Computed values

Compound, Symmetry, Method, Volume [Å³/atom]
Sr2CuO2Se, "P4/mmm, #123", r2SCAN meta-GGA, 18